Computed values

With DD-PBE0 on HSE06 geometries, we obtain for W on Hf's site next to interstitial H in monoclinic HfO2 (P21/c) (charge +1, spin 1, about C1 symmetry) a total spin population on the H atoms of 0.02 electrons, a total spin population on the Hf atoms of 0.05 electrons, a total spin population on the O atoms of 0.41 electrons and a total spin population on the W atoms of 1.52 electrons.
With PBEsol on HSE06 geometries, we obtain for a W-on-Hf substitution adjacent to a H interstitial (W_Hf–H_i) in HfZrO4 (#7) (polar orthorhombic structure, Hf and Zr in alternate (001) atomic planes, charge -1, spin quantum number 1, close to C1 point symmetry) a total spin population on the H atoms of 0.08 electrons, a total spin population on the Hf atoms of 0.05 electrons, a total spin population on the O atoms of 0.46 electrons, a total spin population on the W atoms of 1.31 electrons and a total spin population on the Zr atoms of 0.11 electrons.